formula; space group; functional; D(E) averaged from about 0.2 eV below to about 0.2 eV above E_F [states/eV per atom]; average v_F [10⁵ m/s]
CuPt2Y; P4/mmm; AM05; 0.159; 6.719